Simulation summary

intermetallic Sc2HfRu3 [P-3m1] by HISS -> density of states within about 0.4 eV of the Fermi level 0.414 states/eV per atom
intermetallic FeCo5Ga2 [I4/mmm] by r2SCAN+rVV10 -> density of states within about 0.4 eV of the Fermi level 0.604 states/eV per atom, spin polarisation near the Fermi level -47.31 %, largest spin moment on one atom 3.067 μB
intermetallic TaV3Mo4 [Pmmm], W(V) defect (site 1 of 2), 1/12 substitution by OFR2 -> density of states within about 0.4 eV of the Fermi level 0.793 states/eV per atom
cerium disilicide [I41/amd] by r2SCAN+SOC -> density of states within about 0.4 eV of the Fermi level 1.883 states/eV per atom